Computed values

With DFT-HSE06, we obtain for Ga4Sc5 in #12 a N(E) within ~0.2 eV of EF of 0.474 states/eV per atom.
Calculations on Pt7Ru2 in #162 with DFT-PBEsol yield a softest optical mode frequency at q = 0 (negative if unstable) of 76.52 cm⁻¹.
Calculations on Ga4MoVTa in #119 with DFT-PBEsol yield a calculated electronic band gap of 0.00 eV.
Calculations on Sn7Pd3 in #229 with PBEsol+DMFT yield a max. long-lived d moment (PM state) of 0.004 μB, a maximum short-time (τ = 0) d-shell moment of 0.717 μB and a m*/m_band of 1.007.